- gas-phase reaction ZnF(OH) → Zn(OH) + F: a collision-limit estimate on PBE0-D3(BJ) (remark: not checked against measurements) log10 of an upper bound on the high-pressure rate constant in s⁻¹ at 200 °C -37.7, log10 of an upper bound on the high-pressure rate constant in s⁻¹ at 300 °C -28.2, log10 of an upper bound on the high-pressure rate constant in s⁻¹ at 400 °C -21.5
- adjacent V_Mo + H_ads pair (substitutional vanadium plus adatom) in freestanding 1L-MoSe2 (2H): rev-vdW-DF2 (remark: the same atoms are lower as another defect; not checked against measurements) formation energy when neutral (from bcc V, H2 gas and bcc Mo) 0.72 eV
- initially bare GaAs(110), after adsorbing 17.7 Cl per nm², 1.35 nm² cell: rev-vdW-DF2//r2SCAN+rVV10 (remark: a rebuilt layer, which a real surface needn't reach; r2SCAN+rVV10 missed its lab check on level shifts) ΔE_vac vs. the unmodified surface (referenced to the potential deep in the slab) 1.27 eV
- isolated neutral Sc–Au atom pair, best candidate found for the electronic ground state: scalar-relativistic r2SCAN highest occupied molecular orbital (HOMO) energy at r = 0.3 Å -4.42 eV, highest occupied molecular orbital (HOMO) energy at r = 0.35 Å -4.94 eV, highest occupied molecular orbital (HOMO) energy at r = 0.4 Å -4.77 eV, highest occupied molecular orbital (HOMO) energy at r = 0.45 Å -1.79 eV, highest occupied molecular orbital (HOMO) energy at r = 0.5 Å -3.12 eV, highest occupied molecular orbital (HOMO) energy at r = 0.6 Å -3.65 eV
- RuAl (Pm-3m, No. 221), freestanding [111]-oriented nanowire, 0.44 nm in diameter,, 6-atom Al3Ru3 repeat unit: RPBE on rescaled r2SCAN geometries (remark: this method missed its lab check on elements' work functions) work function 4.43 eV
- the gas-phase dissociation CH2FCl → CH2F + Cl: CCSD(T)//ωB97X-D3(BJ) (remark: not checked against measurements) bond strength (BDE, 0 K) 3.57 eV
- amorphous In-Ga-Zn oxide (In:Ga:Zn = 4:2:3), Ga atom (bonded to 4 O; 3.63 Å from the defect) at an O vacancy holding one H (charge -1; as H on metal; the missing O was bonded to 2 In and 2 Zn; nearest metals In at 2.1 Å, Zn at 2.2 Å, Zn at 2.3 Å, In at 2.4 Å and In at 2.8 Å): r2SCAN (remark: not checked against measurements; a learned potential made the glass; it may ionize in a larger cell; metals trap two of the electrons, and in HSE06 such forms are almost never as stable as charge +1; without the cell's charged background, about 0.2 eV higher per unit of positive charge; with the core hole its sign may differ) initial-state Ga 1s binding energy relative to the average for gallium in the defect-free film -0.28 eV, Ga 1s binding energy shift without final-state effects, relative to the same atom in the absence of the defect 0.07 eV
- Nb2N (P-31m, No. 162), vacancy-mediated Si diffusion, on the Nb sublattice, in a pair with one Nb vacancy: optB86b-vdW on r2SCAN geometries (remark: the same calculation in r2SCAN missed its lab check) Ea for diffusion at constant cv 2.26 eV
- bare Ge(100) slab with p(2×2) buckled dimer rows, etch step (*Ge)2(*GeF)GeF → the surface without it + GeF2(g) (GeF2 leaving, with its neighbour's F; once the site has reacted with 1 F2), 1.28 nm² surface cell: r2SCAN+rVV10 (remark: a structure isn't fully relaxed; it's only for a move to another site; its electronic state is in doubt; the saddle may be that of another motion) ΔZPE of the barrier -0.08 eV
- product complex of the gas-phase ligand exchange Nb((CH3)3CN)(N(CH3)2)3 + AlCl3 → Nb((CH3)3CN)(N(CH3)2)2Cl + Al(N(CH3)2)Cl2, spin-zero state: ωB97X-D3(BJ) niobium–nitrogen distance for the bond that the reaction cleaves 2.30 Å, Mayer bond order of the Nb–N bond broken in the reaction 0.45, aluminum–chlorine distance for the bond that the reaction cleaves 4.77 Å, Mayer bond order of the Al–Cl bond broken in the reaction 0.00, d(Nb–Cl) for the bond formed by the reaction 2.39 Å, niobium-chlorine bond order from Mayer analysis for the bond that the reaction forms 0.96
- amorphous InGaZnO4 quenched at 3 K/ps, Ga atom (neighbours O at 1.81, 1.82, 1.88 and 1.92 Å; nearest metal Zn at 3.05 Å; 2.86 Å from the defect) at interstitial H (charge +1; as a hydroxyl; nearest metals Zn at 2.5 Å, In at 2.6 Å, Ga at 2.9 Å, Zn at 2.9 Å and Zn at 3.1 Å): r2SCAN ΔSCF (remark: not checked against measurements; a learned potential made the glass; includes a lasting rearrangement of the glass; without the cell's charged background, about 0.2 eV higher per unit of positive charge) Ga 2p core-level binding energy shift relative to the Ga average in the defect-free film 0.05 eV
- gas-phase dissociative electron attachment e⁻ + Sb(OMe)3 → Sb(OMe)2 + OCH3⁻: CCSD(T)//ωB97X-D3(BJ) (remark: not checked against measurements) thermochemical threshold at 0 K 1.82 eV